Calculated properties

When an antiparallel bilayer of GaSe-type AlSe on GaSe in AbbA BaaB stacking (bottom-up stacking notation, uppercase anions, strained into a commensurate 1×1 cell) is calculated with rev-vdW-DF2 (remark: not checked against measurements), the potential step ΔV (upper minus lower vacuum) is 30.1 mV, the ω$_{shear}$ (rigid layers) is 13.5 cm-1 and the interlayer breathing frequency ω$_{LB}$ in the rigid-layer model is 28.2 cm-1.
We ran RPBE ΔSCF on r2SCAN+rVV10 geometries on an Al atom (bonded to 2 C, and to Si of the surface) of intact adsorbed AlHMe2 on clean (010) face of orthorhombic NiSi (Pnma, shortest axis b) (adsorbate coverage of 0.89 per nm²) (remark: its lab check passed, but had no case like this; the thin slab distorts; the surface is metastable, as it has a lower form; partly dissociated, with a bond stretched by over 18%; its calibration, in a metal, may not carry over; at best metastable, as a reacted form is lower) and found that its E$_B$(Al 2p3/2) (E$_F$ = 0, calibrated to one experimental line) is 72.58 eV.
When thermal ALD of CoSi2 on Si-terminated CoSi2(111) from CoCp(CO)2, then SiH2I2 (doses: 10 Pa for 2 s then 100 Pa for 10 s, with 5 s purges) is calculated with a mean-field microkinetic model on r2SCAN+rVV10//rev-vdW-DF2 (worse than guessing on published processes) (remark: this model missed its lab check; growth from the precursor alone may be false; the model has no sink for the precursor's carbon, so any that stays limits growth; some by-products' volatility is assumed; no growth of CoSi2, with solid C favoured; that may be false, as this functional puts deposition too far uphill), the net growth per cycle (GPC) of Co at 400 °C is 0.020 atoms/nm² and the net growth per cycle (GPC) of Si at 400 °C is 0.040 atoms/nm².
When an O atom (bonded to 1 In and 2 Ga; 3.56 Å from the defect) at interstitial H (charge -1; as H on metal; nearest metals Zn at 1.6 Å, Ga at 1.8 Å, In at 3.1 Å, In at 3.3 Å and In at 3.3 Å) in In-Ga-Zn oxide (amorphous, 3:1:1 metal atomic ratio) is calculated with HSE06 on r2SCAN geometries (remark: such values missed their lab check; a learned potential made the glass; usually not the lowest form at this charge), the ¹⁷O quadrupole coupling constant (C_Q) is 3.68 MHz.
When a complex of N replacing O and Zr replacing La in A-type La$_2$O$_3$ (charge 0, at a 4-fold site of O, C3v symmetry, local vibrational mode: the 2nd highest of 2, mostly of atoms other than the defect's N) is calculated with r2SCAN (remark: its lab check passed, but had no case like this; may lie within the host's longitudinal optical band), the isotopic shift in harmonic frequency on replacing the defect's ¹⁴N with ¹⁵N is -2.0 cm-1.
When the etch step (*N)(*O)2Si(NH2) + HF(g) + HF(g) → (*N)(*O)SiF(NH2) + *OH + HF(g) (HF breaking the Si-O back bond, with a second HF as the proton's relay) on amorphous Si2N2O with 1.7 NH2, 3.4 OH and 3.4 NH per nm² (at the Si that starts bonded to O at 1.63, O at 1.64, N at 1.71 and N at 1.72 Å, whose 1.63 Å bond breaks, 1.18 nm² cell) is calculated with r2SCAN+rVV10 (remark: one patch of a glass that a learned potential made; one site of one small amorphous model; the surface is metastable, as it has a lower form), the ΔE$_{ZPE}$, adsorbed reactant to TS is 0.05 eV, the ZPE(TS) − ZPE(separated reactants) is 0.21 eV and the vibrational zero-point term in the energy of co-adsorption of both unreacted molecules is 0.16 eV.
When Li replacing Al in YAl$_3$N$_4$ (space group Cm, #8) (chemically ordered alloy, 2a site, 4 N neighbors, mean bond length 1.95 Å) is calculated with HSE06 (remark: this charge state isn't settled), the nearest-neighbour Li–N distance, charge state -2 is 2.00 Å and the Li off-site displacement, q = -2 is 0.03 Å.
When an O vacancy with added NH near the interface of amorphous Al2O3 on amorphous InGaZnO4 (6.4 Å into the amorphous InGaZnO4 from interface 1) is calculated with HSE06 (remark: one site in one model; a metastable level; the passivant doesn't stay bonded at the defect; includes a wider rearrangement of the stack; an unsure charge correction; its depth differs with its charge; this method missed its lab check), the thermodynamic transition level ε(+5/+4) relative to the valence band maximum of amorphous InGaZnO$_4$ is 1.11 eV.
We ran r2SCAN+rVV10 on the reaction Si-O + HBr → Si-Br + H-O of one molecule with one Si-O bond in amorphous SiO_x network with stoichiometry x = 1.75 (represented by Si$_{40}$O$_{70}$) (single bond of length 1.63 Å chosen for a low saddle-point energy, nearest neighbours 3 O and 1 Si for the attacked Si and 2 Si for the leaving O, angle at the latter 129°) (remark: the glass is a bond-switching model; the highest of 2 saddles; rough, as the saddle's unstable mode wasn't resolved) and found that its zero-point energy correction to the transition-state energy relative to the free gas and the empty glass is 0.15 eV.
When the band of the Si-O stretch of OH bonded to Si (the lower in wavenumber of 2 such; one mode per cell) at the reacting site after the step O-H* + SiMe3(NMe2) → O-SiMe2(NMe2)* + CH4 on amorphous SiO2 with 4.1 OH per nm² (1.5 nm² cell) is calculated with PBEsol (remark: such values missed their lab check in r2SCAN+rVV10; one small patch, and a learned potential made the glass; the product may have lower forms), the band position (harmonic approximation) is 925 cm-1.
We ran r2SCAN on an O atom (bonded to 1 Ga and 2 Zn; 2.86 Å from the defect) at an O vacancy holding one H (charge +1; as H on metal; the missing O was bonded to 1 Ga and 3 Zn; nearest metals Zn at 1.8 Å, Zn at 1.9 Å, Zn at 2.8 Å, Ga at 3.0 Å and Zn at 3.2 Å) in Ga-Zn-O in the amorphous phase (Ga:Zn at. ratio 1:2) (remark: not checked against measurements; a learned potential made the glass; includes a lasting rearrangement of the glass; without the cell's charged background, about 0.2 eV higher per unit of positive charge; with the core hole its sign may differ) and found that its O 1s binding energy shift in the initial-state approximation, relative to the O mean in the pristine film is -0.28 eV and its defect-induced initial-state shift in the O 1s binding energy of the same atom is 0.13 eV.
We ran PBEsol on HSE06 geometries on Pd replacing Ti in rutile TiO$_2$ (charge -1, spin 1/2, about D2h symmetry, nucleus: Pd with 6 O at 2.02 to 2.11 Å, part of the defect and with the most spin) and found that its net spin within the atom's Voronoi cell is 0.487 electrons.
We ran DD-r2SCAN on As replacing Al in sapphire (Al$_2$O$_3$) (overall spin moment 0 μB when the defect charge is 0, 1 μB when it is -1) (remark: other motions may carry the capture; such barriers missed their lab check, and real ones can be far lower) and found that its hole capture barrier from Marcus theory (initial charge state -1) is 1.87 eV.
When randomly placed Ta atoms on Al sites in Al (space group Fm$\bar{3}$m, #225) (c = 12.0/100 per lattice site) is calculated with LDA on PBEsol geometries, the Fermi-level DOS per atom is 0.45 states/(eV atom).
When an O atom (neighbours Ga at 1.86 Å (which has 5 O), Zn at 1.96 Å (5 O), Zn at 1.97 Å (4 O), Ga at 2.14 Å (5 O)) in amorphous Ga-Zn oxide (Ga:Zn = 5:1) (defect-free, quenched sample 1, 1 eV broadening, energy scale calibrated to ZnO's measured peak) is calculated with r2SCAN with half a core hole (remark: such values missed their lab check; a learned potential made the glass), the photon energy at which the O K-edge absorption cross section first reaches 0.25 Mb is 532.73 eV, the E$_{centroid}$ (O K-edge XAS, 528–548 eV) is 539.82 eV, the O K-edge XAS peak position (1st of 4 peaks) is 534.9 eV, the E$_{peak}$ (O K-edge XAS, 2nd of 4 peaks) is 539.4 eV, the hν at O K-edge XAS peak 3 of 4 is 541.4 eV and the oxygen K-edge absorption peak energy (4th of 4 peaks) is 543.0 eV.
When a complex of F replacing O and Y replacing Hf in HfZrO$_4$ (space group Pc, #7) (polar orthorhombic phase, Hf and Zr in alternate (001) planes, charge 0, on the O site with 2 Hf at 2.04 to 2.13 Å and 1 Zr at 2.17 Å, atom: Y with 1 F at 2.20 Å and 6 O at 2.20 to 2.33 Å, part of the defect) is calculated with PBEsol ΔSCF on r2SCAN geometries (remark: such values missed their lab check, which had only other elements), the ΔE$_B$(Y 3d) relative to Y_Hf (q = -1) is 0.41 eV.
When scandium-doped Hf$_{0.5}$Zr$_{0.5}$O$_2$ in the polar Pca2_1 phase, Sc on 12.5% of cation sites with compensating V_O on 3.12% of O sites (biaxially strained (-2%) (001) film, single Hf$_{14}$Zr$_{14}$Sc$_4$O$_{62}$ SQS, coherent polarization reversal through the tetragonal structure) is calculated with PBEsol (remark: not checked against measurements; the polar phase is strongly distorted), the ferroelectric switching barrier is 21.3 meV per formula unit, the energy of the polarization-reversed state with respect to the starting state, for a fixed dopant arrangement is 10.5 meV per formula unit and the spontaneous polarisation along c, taken as half the switched charge is 44.4 μC/cm2.
We ran binary-encounter-Bethe (BEB) theory on Hartree-Fock orbitals with an ωB97M-V threshold on gaseous Mn(CO)2 (name: dicarbonylmanganese) (remark: not checked against measurements) and found that its rate coefficient for ionization by electron impact (Maxwell–Boltzmann distribution, k_BT_e = 2 eV) is 8.2e-16 m³/s and its rate coefficient for ionization by electron impact (Maxwell–Boltzmann distribution, k_BT_e = 3 eV) is 3.5e-15 m³/s.
We ran LDA on the monoclinic P21/c phase of HfO$_2$ with 6.25% of its cations replaced by La, one adjacent cation plane after another along the c axis of the polar phase, and 1.56% of its O atoms removed for charge neutrality (unstrained Hf$_{30}$La$_2$O$_{63}$ supercell) (remark: not checked against measurements) and found that its mean high-frequency relative permittivity is 4.98.
When the gas-phase dissociative ionization e⁻ + CrCp(OH) → Cr(OH) + Cp⁺ + 2 e⁻ is calculated with PBE0-D3(BJ)//ωB97X-D3(BJ) (remark: not checked against measurements), the thermochemical threshold at 0 K is 11.42 eV.
We ran r2SCAN on a free-standing 1.95 nm thick (100) film of OsAl (space group Pm$\bar{3}$m, #221) (13 atomic layers, Al-terminated on both sides, T = 300 K, transport along [010]) (remark: not checked against measurements) and found that its ballistic conductance per unit width G/W is 26.2 G₀/nm, its ballistic conductance normalised to cross-sectional area is 1.04 ×10¹⁵ S/m², its ballistic conductance per area normalized to the bulk value is 0.828 and its σ/σ$_{bulk}$ in the constant relaxation time approximation with τ = τ$_{bulk}$ is 0.726.
We ran r2SCAN ΔSCF on r2SCAN+rVV10 geometries on a C atom (bonded to 3 C and N; C-C 1.52 to 1.53 Å, C-N 1.55 Å) of intact adsorbed SiH2(NHtBu)2 on bare Si(100), with buckled dimers (p(2×2)) (coverage 0.42 per nm²) (remark: not checked against measurements; at best metastable, as a reacted form is lower) and found that its core-level C 1s binding-energy shift (relative to C bonded to N and 3 C in gaseous SiH2(NHtBu)2) is 0.22 eV, its initial-state part of the C 1s shift (relative to C bonded to N and 3 C in gaseous SiH2(NHtBu)2) is 1.81 eV and its final-state (screening) part of the C 1s shift (relative to C bonded to N and 3 C in gaseous SiH2(NHtBu)2) is -1.59 eV.
When an O atom (bonded to 1 In and 3 Zn at 1.97 to 2.18 Å) (the lower in coupling of 2 such) in In-Zn-O in the amorphous phase (In:Zn at. ratio 1:5) (quenched structure 3, no defects) is calculated with r2SCAN with semicore states (remark: such values missed their lab check; a learned potential made the glass), the ¹⁷O quadrupole coupling constant (C_Q) is 1.58 MHz.
We ran r2SCAN with semicore states on an O atom (bonded to 1 In and 2 Ga at 1.83 to 2.24 Å) in amorphous In-Ga-Zn oxide (In:Ga:Zn = 2:3:1) (defect-free, quenched sample 5) (remark: such values missed their lab check; a learned potential made the glass) and found that its ¹⁷O quadrupole coupling constant (C_Q) is 3.81 MHz.